Computed values

We ran r2SCAN+rVV10 on LaHg2Bi (P4/mmm) and found that its E_f is -0.63 eV atom⁻¹.
When Ta16Al7BiO48 (Fmmm) (without spin polarization) is calculated with r²SCAN, the E_f is -2.97 eV atom⁻¹.
When TlAsO3 (R-3) is calculated with r2SCAN+rVV10, the E_f is -1.29 eV atom⁻¹.
We ran r²SCAN on Zn3Rh4W (P4/mmm) and found that its E_f is -0.41 eV atom⁻¹.
When Zn2Cu3Ca4P5 (P6_3/mmc) is calculated with r2SCAN+rVV10, the E_f is -0.94 eV atom⁻¹.
When Cs2Ti4O9 (C2/m) is calculated with r²SCAN, the E_f is -3.11 eV atom⁻¹.
When Sn7CoBa24O40 (I-4) is calculated with r²SCAN, the E_f is -2.53 eV atom⁻¹.
When Fr3As2Cl9 (Pnma) is calculated with r²SCAN, the E_f is -1.49 eV atom⁻¹.
When Cu16Sr7RaSi8Se32 (I222) is calculated with r2SCANh, the E_f is -0.91 eV atom⁻¹.
We ran rev-vdW-DF2 on TiS5 (Cmcm) and found that its E_f is -0.66 eV atom⁻¹.
We ran r2SCAN+rVV10 on Cu2SnSeS2 (Cmc21) and found that its E_f is -0.39 eV atom⁻¹.
We ran HSE on langasite-type Ba3Zn3TeO14P2 and found that its E_f is -2.31 eV atom⁻¹.